Formula & System & Theory & Remark & Result \\
\hline
the aqueous oxidation of the Si-Si bond of SiF3-SiH2BH3⁻ (a cluster model of boron-doped silicon) by HO2⁻ & 3 further explicit waters, etchant at 1 mol/L, multistep oxidation & r²SCAN-D4/SMD//B3LYP-D4 & this method missed its lab check; continuum solvation is poor at so high a charge & free energy of activation ΔG$_{act}$ (25 °C, max. rise from reactants or any prior minimum) 25.5 kJ/mol; log10 k (Eyring, per bond, k in s⁻¹, 25 °C, 1 M etchant) 8.3 \\
the aqueous cleavage of the Sc-N bond of ScF2(H2O)-NHSc(OH)2(H2O) (a cluster model of ScN) by H3PO4 & 3 further explicit waters, etchant at 1 mol/L, a path on which the metal first binds the new group & ωB97M-V/SMD//B3LYP-D4 & this method missed its lab check; the metal has fewer neighbors than in many solids, so may react far more easily than its film; the metal may hold too few waters; ωB97M-V's barriers on metals are below measured ones; forms with a further bridge, which can be much lower, were left out & Δ‡G at 25 °C (greatest increase from the reactants or any preceding local minimum, counting those off the path) 61.0 kJ/mol; log10 k (Eyring, per bond, k in s⁻¹, 25 °C, 1 M etchant) 2.1 \\
Si–N bond-breaking reaction between HF$_2$⁻ and a cluster mimicking silicon nitride (Si(NH$_2$)$_3$-NH$_2$) under aqueous conditions & explicit solvation by 6 further H2O, 1 mol dm⁻³ etchant, by an associative mechanism & LC-ωPBE-D3(BJ)/SMD//B3LYP-D4 & this method missed its lab check; ωB97M-V's Si-N barriers are far below those from measured etch rates & free energy of activation ΔG$_{act}$ (25 °C, max. rise from reactants or any prior minimum) 28.8 kJ/mol; log10 k (Eyring, per bond, k in s⁻¹, 25 °C, 1 M etchant) 7.8 \\
reaction of the F⁻ anion with Ga(OH)F(H$_2$O)–NHGa(OH)$_2$(H$_2$O) (model compound for GaN) that cleaves the Ga–N linkage in water & extra explicit waters: 3, etchant: 1 M, path: new group binds to the metal first & r²SCAN-D4/SMD//B3LYP-D4 & this method missed its lab check; the metal has fewer neighbors than in many solids, so may react far more easily than its film; the metal may hold too few waters; ωB97M-V's barriers on metals are below measured ones; forms with a further bridge, which can be much lower, were left out & free energy of activation ΔG$_{act}$ (25 °C, max. rise from reactants or any prior minimum) 51.5 kJ/mol; log10 k (Eyring, per bond, k in s⁻¹, 25 °C, 1 M etchant) 3.8 \\
Hf–N bond breaking by OH⁻(aq) in the HfF$_3$-NHHf(OH)$_3$ cluster model of an oxidized Hf nitride surface & microsolvated by 3 additional H2O, c(etchant) = 1 mol/L, bond hydrolysis & ωB97M-V/C-PCM//B3LYP-D4 & this method missed its lab check; the metal has fewer neighbors than in many solids, so may react far more easily than its film; the metal may hold too few waters; ωB97M-V's barriers on metals are below measured ones; forms with a further bridge, which can be much lower, were left out & free energy of activation ΔG$_{act}$ (25 °C, max. rise from reactants or any prior minimum) 101.9 kJ/mol; log10 k (Eyring, per bond, k in s⁻¹, 25 °C, 1 M etchant) -5.1 \\
the aqueous cleavage of the Si-O bond of Si(C6H5)(OH)2-OSiH3 (a cluster model of a low-k film or a silane's monolayer) by HF2⁻ & 3 further explicit waters, etchant at 1 mol/L, an alternative to the lowest path found, associative path & ωB97M-V/C-PCM//B3LYP-D4 & this method missed its lab check & free energy of activation ΔG$_{act}$ (25 °C, max. rise from reactants or any prior minimum) 54.8 kJ/mol \\
In-N bond-breaking step in wet etching of InN (modeled by the In(NH$_2$)$_2$(NH$_3$)-NHIn(NH$_2$)$_2$(NH$_3$) cluster) by liquid water & pure-water hydrolysis, 3 explicit water molecules added & ωB97M-V/C-PCM//B3LYP-D4 & this method missed its lab check; the metal has fewer neighbors than in many solids, so may react far more easily than its film; the metal may hold too few waters; ωB97M-V's barriers on metals are below measured ones; forms with a further bridge, which can be much lower, were left out & free energy of activation ΔG$_{act}$ (25 °C, max. rise from reactants or any prior minimum) 40.1 kJ/mol; log10 of the reaction rate per bond in 1/s from the Eyring equation for pure water at 25 °C 5.8 \\
Si–N bond rupture upon H$_3$PO$_4$ attack on the silicon nitride model compound Si(NHSiH$_3$)$_2$(NH$_2$)-NH$_2$ in aqueous media & plus 3 explicit H2O, etchant conc. 1 M, proceeding associatively on a path other than the lowest found & ωB97M-V/SMD//B3LYP-D4 & this method missed its lab check; ωB97M-V's Si-N barriers are far below those from measured etch rates & free energy of activation ΔG$_{act}$ (25 °C, max. rise from reactants or any prior minimum) 18.3 kJ/mol \\